Fe2P-type Pt2Ge (P-62m) by r2SCANh -> formation energy from the elements -0.44 eV/atom
BiTeI (P3m1) by r2SCAN -> cell volume per atom 40.5 Å^3/atom